face-centered cubic Au, niobium at a substitutional site (Nb_Au), 1 in every 27 substituted / r2SCAN / density of states within about 0.4 eV of the Fermi level: 0.451 states/eV per atom